Calculated properties

## BaMgAu2Zn2 [P-3m1], lattice fixed to that of BaMgAu2Al2
DFT-PBEsol results
resistivity at 300 K: 21.1 μΩ cm

## AuCu4In3 [Pmm2]
MS-B86bl results
density of states within about 0.4 eV of the Fermi level: 0.396 states/eV per atom

## Ti3WAl4 [C2]
r2SCAN+SOC results
density of states within about 0.2 eV of the Fermi level: 0.755 states/eV per atom

## ZnAlNO [Pca2_1]
DFT-r2SCAN results
remark: without LO-TO splitting
highest zone-center phonon frequency: 763 cm⁻¹

## ordered Mg2Sn0.5Ge0.5O4 [F-43m]
DFT-r2SCAN results
mean electron effective mass: 0.33 electron masses

## Y2ZnIn3 [Cm], lattice fixed to that of Ca2ZnIn3
DFT-r2SCAN results
density of states within about 0.2 eV of the Fermi level: 0.534 states/eV per atom
Drude plasma energy (mean over directions): 3.658 eV
resistivity times mean free path, ρλ (mean over directions): 20.67 10⁻¹⁶ Ω m²

## CoMnCr4Se8 [F-43m]
DFT (LDA) results
remark: not the ground state; doubtful: the run may have ended in a false, metastable or unconverged electronic or spin state
net magnetic moment: 0.00 μB per atom

## ordered Hg0.4Zn0.6Se0.8Te0.2 [R3m]
DFT-r2SCAN results
lattice constant a: 4.209 Å
lattice constant c: 51.92 Å
density: 6.510 g/cm³
mean distance to the nearest neighbour: 2.539 Å
shortest distance from Hg to its first shell of neighbours: 2.640 Å
longest distance from Hg to its first shell of neighbours: 2.656 Å